DFT results

Q: What does r2SCAN+rVV10 give for BaZn3 [Pmmn]?
A: The cell volume per atom is 23.9 Å³/atom.

Task: estimate the r2SCAN result for neutral V_Sr in Sr8Bi5I [I-4, tetragonal].
Answer: total magnetic moment change ΔM upon vacancy formation 0.78 μB

Task: estimate the r2SCAN result for neutral V_Ba in Ba2Lu2O5 [Ima2, orthorhombic].
Answer: total magnetic moment change ΔM upon vacancy formation 0.00 μB

Task: estimate the HSE06 result for CaNiF6 [R-3, rhombohedral].
Answer: calculated band-gap energy 4.42 eV

Q: What does r2SCAN+rVV10 give for the (3 1 0) facet of Bi2GeO5 [Cmc21, orthorhombic]?
A: The semilocal electron affinity χ = E_vac − EC is 3.84 eV and the ionisation potential from a semi-local functional is 6.79 eV.

Q: What does r2SCAN give for pyrochlore neodymium ruthenate?
A: The cell volume per atom is 12.7 Å³/atom.

Task: estimate the r2SCAN result for a neutral Sc vacancy in YSc5Pd6 [P4/mmm].
Answer: total magnetic moment change ΔM upon vacancy formation 0.00 μB

Task: estimate the r2SCAN result for HfNbCu [P4/nmm, tetragonal].
Answer: bulk modulus K 145 GPa

Q: What does r2SCAN give for Zr2CuGe2 [C2/m, monoclinic]?
A: The mass density is 7.55 g/cm³, the energy relative to the most stable decomposition products is 16 meV per atom, the E_coh per atom is 5.33 eV/atom and the electronic DOS g(EF) is 0.44 per eV per atom.

Q: What does r2SCAN give for Y6Se2S3 [C2/m, monoclinic]?
A: The degree of elongation of the equilibrium particle shape is 1, the flatness of the equilibrium crystal shape is 1.005, the Wulff area fraction of the main facet family is 66 %, the weighted surface energy of the Wulff shape is 0.66 J/m², the formation energy at a particle size of 5 nm is -1.818 eV/atom and the equilibrium crystal shape (ECS) sphericity Ψ is 0.81.

Task: estimate the r2SCAN result for Zr2BTe [P63/mmc, hexagonal].
Answer: calculated band-gap energy 0.00 eV

Q: What does r2SCAN give for Mg2Rh3Sb [P-3m1]?
A: The heat of formation is -0.64 eV/atom.

Task: estimate the r2SCAN+rVV10 result for the (111) surface of PdIn2 [Fm-3m].
Answer: vacuum work function 4.23 eV

Q: What does r2SCAN+rVV10 give for the (1 0 1) facet of La3Si2O [P-1, triclinic]?
A: The surface energy γ is 0.87 J/m².

Q: What does r2SCAN give for a neutral O vacancy in Ba3GeO5 [I4/mcm] (O-rich)?
A: The E_f is 4.19 eV.

Task: estimate the rev-vdW-DF2 result for Cs2CdSe2 [Ibam, orthorhombic].
Answer: magnetic moment per atom 0.00 μ_B/atom